Simulation summary

a-In–Ga–Zn–O with cation ratio In:Ga:Zn = 5:1:6, O atom (bonded to 1 In and 3 Zn; 2.63 Å from the defect) at an O vacancy (charge +2; the missing O was bonded to 1 In and 3 Zn; nearest metals Zn at 2.0 Å, In at 2.3 Å, Zn at 2.4 Å, Zn at 2.5 Å and In at 3.6 Å) by r²SCAN (remark: such values missed their lab check; a learned potential made the glass) → oxygen-17 quadrupolar coupling C_Q -3.38 MHz, quadrupolar asymmetry parameter η$_Q$ 0.44
Al_In + H near the a-Al$_2$O$_3$/bixbyite-In$_2$O$_3$(001) interface, distance to interface 1: 6.6 Å, bixbyite In$_2$O$_3$ side by r²SCAN (remark: one site in one model; not checked against measurements) → E$_b$(H) (isolated-atom reference, E$_F$ = E$_V$ of bixbyite In$_2$O$_3$, positive if bound) 4.17 eV, binding energy relative to an isolated H atom with the Fermi level at midgap of bixbyite In$_2$O$_3$ (positive = bound) 3.66 eV, BE w.r.t. free H atom (positive = bound, E$_F$ at bixbyite In$_2$O$_3$ CB edge) 2.83 eV
Ti-substituted InGaZnO$_4$ (R3m, 25% of the In sublattice, 3.1×10²¹ cm⁻³), crystalline, separate Ga and Zn layers, periodic dopants (q = 0), undoped r2SCAN cell, w/o SOC by LAK on r²SCAN geometries (remark: not checked against measurements; dopant states pin the Fermi level, so the carrier count is an estimate) → doping-induced conduction band edge shift ΔE$_c$ for the lowest split level (majority spin) 0.210 eV, spectral weight of the lowest level arising from conduction-band-edge splitting in the majority-spin channel 88 %, energy shift upon doping of the second-lowest majority-spin level of the split conduction band minimum 0.711 eV, spectral weight of the second-lowest level into which the conduction band edge splits (majority spin) 7 %
gas-phase dissociation Nb(NEt2)3⁻ → Nb(NEt2)2⁻ + NEt2 by ωB97M-V//ωB97X-D3(BJ) (remark: not checked against measurements) → fragmentation energy at 0 K 3.30 eV
α-Al$_2$O$_3$, Hf on the Al site, charge state 0, 1 unpaired electron, defect density 1e20 cm⁻³, isotropic average by HSE06 (partly with r²SCAN force constants) + T-matrix and Boltzmann transport (remark: the same calculation in r2SCAN missed its lab check; leaves out scattering by the defect's spin or reorientation; may not be converged in the phonon mesh; the force constants are rough) → κ$_L$ at 200 K 35.8 W m⁻¹ K⁻¹, κ$_L$ at 400 K 18.8 W m⁻¹ K⁻¹, κ$_L$ at 600 K 13.2 W m⁻¹ K⁻¹
the reaction Ru(EtCp)(dmpd)(g) + 2 (CH3)3CNH2(g) → Ru(s) + 10 C2H4(g) + 2 HCN(g), dmpd: 2,4-dimethylpentadienyl by CCSD(T) with measured sublimation enthalpies → enthalpy change of the reaction at 298 K 9.33 eV
amorphous In-Ga-Zn oxide (In:Ga:Zn = 3:2:1), O atom (neighbours Zn at 1.93 Å (which has 4 O), Zn at 2.00 Å (4 O), In at 2.15 Å (6 O), In at 2.37 Å (6 O); H at 2.27 Å; 2.28 Å from the defect) at interstitial H (charge 0; as H on metal; nearest metals Zn at 1.7 Å, Ga at 2.5 Å, In at 2.8 Å, Ga at 2.9 Å and In at 2.9 Å) by HSE06 on r²SCAN geometries (remark: a learned potential made the glass; this form is never the stable one in HSE06) → ¹⁷O a$_{iso}$ -54.0 MHz, principal ¹⁷O hyperfine coupling constant of smallest magnitude -13.0 MHz, principal ¹⁷O HFCC (middle in magnitude) -13.0 MHz, largest-magnitude principal value of the ¹⁷O hyperfine tensor -135 MHz
Ti-site-substituted SrTiO$_3$ in the perovskite structure (3 Zr per 8 f.u.), SQS, no configurational averaging, zero stress, space group: P1 by r²SCAN+rVV10 (remark: not checked against measurements) → ECoN(Zr) 6, Δr$_{max}$(Zr) from the ideal site 0.04 Å, average distance from Ti to its bonded neighbors 1.952 Å, length of the shortest bond to any titanium atom 1.863 Å, ECoN(Ti) 5.6, Δr$_{max}$(Ti) from the ideal site 0.15 Å
gas-phase dissociation HfCl3(OtBu) → HfCl3 + OtBu by B2GP-PLYP-D3(BJ)//ωB97X-D3(BJ) (remark: not checked against measurements) → bond dissociation energy D_0 5.69 eV
amorphous In-Ga-Zn oxide (In:Ga:Zn = 3:1:2), Zn atom (bonded to 4 O; 3.37 Å from the defect) at interstitial H (charge -1; as H on metal; nearest metals Ga at 1.6 Å, Zn at 2.1 Å, In at 3.1 Å, Zn at 3.2 Å and In at 3.3 Å) by HSE06 on r²SCAN geometries (remark: such values missed their lab check; a learned potential made the glass; usually not the lowest form at this charge; includes a lasting rearrangement of the glass) → electric quadrupole interaction constant C_Q(⁶⁷Zn) 13.5 MHz
Be + Zr system (two neutral atoms in free space), lowest electronic state found, head-on collision, vs. center-of-mass energy by scalar-relativistic MP2 (remark: not checked against measurements) → distance of closest approach at 1 eV 1.810 Å, distance of closest approach at 3 eV 1.574 Å, distance of closest approach at 10 eV 1.270 Å, distance of closest approach at 30 eV 1.028 Å, distance of closest approach at 100 eV 0.769 Å, distance of closest approach at 300 eV 0.543 Å
reaction of HF with In(OH)$_2$(PH$_2$)(H$_2$O) in water to give PH$_3$ and InF(OH)$_2$(H$_2$O), solutes in molecular (undissociated) form, 1 M in pure water, implicit solvation only by DLPNO-CCSD(T)/CBS//B3LYP-D4 plus ωB97M-V/SMD solvation (remark: checked against only a few measurements; the continuum hydrates HF too weakly) → reaction Gibbs energy Δ$_r$G at 25 °C -17.1 kJ mol⁻¹